Crystal & Space group & Theory & E_f [eV per atom] \\
\hline
NbO(PO4) & P4/nmm & r2SCAN & -2.66 \\